Compound & Space group & System & Theory & Remark & Result \\
\hline
clean (100) surface of TiC & - & HfCl4 adsorbed, in-plane cell area 1.21 nm², pressure of the gas 10 Pa & transition-state theory on optB88-vdW//r2SCAN+rVV10 & not checked against measurements & log10 of the equilibrium site occupancy (fraction of sites) by the intact molecule at 250 °C, neglecting reactions 0.0 \\
short-circuited W(110)/ZrO$_{2}$(001)/W(110) capacitor with a polar Pca2_1 film & - & 6 cation planes thick, bcc W strained to fit the film, abrupt single-domain model, polarization counted from cubic fluorite, planes counted from the interface that the polarization points away from & r2SCAN+rVV10 & not checked against measurements & layer-averaged cation Bader charge (cation layer 1) 2.46 e; layer-averaged cation Bader charge (cation layer 2) 2.68 e; layer-averaged cation Bader charge (cation layer 3) 2.68 e; layer-averaged cation Bader charge (cation layer 4) 2.68 e; layer-averaged cation Bader charge (cation layer 5) 2.67 e; layer-averaged cation Bader charge (cation layer 6) 2.28 e \\
Ag$_{2}$GeLi & No. 225 & J ∥ [1$\bar{1}$0] on (110), single crystal, Fuchs-Sondheimer-type diffuse surfaces with p = 0 & r2SCAN + a Boltzmann size-effect model & not checked against measurements; its bulk resistivity comes from a calculation that missed its lab check; the phonons aren't converged & 295 K resistivity of a 5 nm-thick film 23.0 μΩ·cm; 295 K resistivity of a 10 nm-thick film 18.2 μΩ·cm; 295 K resistivity of a 20 nm-thick film 15.6 μΩ·cm \\
α-cristobalite SiO2(101) with 4.9 single silanols per nm² & - & etch step (*O)2SiF2 + FNO(g) → (*O)SiF3 + *ONO (FNO breaking the Si-O back bond; once the site has reacted with 1 HF), 1.63 nm² cell & rev-vdW-DF2//r2SCAN+rVV10 & r2SCAN+rVV10 missed its lab check on barriers; a lower path may exist & barrier height ΔE‡ above the adsorbed pre-reaction complex 0.66 eV; transition-state energy relative to the separated reactants 0.18 eV; E$_{a}$,rev 0.33 eV \\